Calculated properties

DFT (PBEsol) gives CoMnPb2Y2 [P-4m2] a cell volume per atom of 22 A^3/atom.
HSE06@PBE gives AgN2NaO4 [Cm] a calculated lowest direct band-gap energy E_dir of 3.625 eV.
DFT (PBE) gives AlCu2GaS4 [I-4] (-2% biaxial strain in the (001) plane) (remark: doubtful) an average ε_∞ of 7.624 and a directionally averaged long-wavelength refractive index of 2.761.
MACE-MPA-0 (machine-learned potential) gives C2N2NbTa7 [Pm] (-2.4% biaxial strain in the (010) plane) a cell volume per atom of 13 A^3/atom.
DFT (PBE) gives Mn2PI [Cm] (-3% uniaxial strain along [100], other dimensions held) a magnetization M of 0.0 Bohr magnetons per atom.
GFN1-xTB (tight binding) gives GeSi4C5 [R3m] a cell volume per atom of 12 A^3/atom.
RPBE predicts that a two-dimensional crystal of MoSe3TeW (+0.75% uniaxial strain in its plane, at right angles to a shortest lattice vector) (remark: doubtful) has an IP of 5.2 eV.
rSCAN predicts that AuBiCuSn [P3m1] has a density of states within about 0.2 eV of the Fermi energy of 0.424 states/eV per atom.